{"compound": "orthorhombic Nb1 O8 Ti2 V1", "space_group": "Cmm2, #35", "method": "PBEsol", "total magnetic moment per atom [μB per atom]": 0.16}